Simulation summary

[r2SCAN+rVV10] SiAs4S8 in F-43m, (100) surface: surface energy = 0.3 J/m2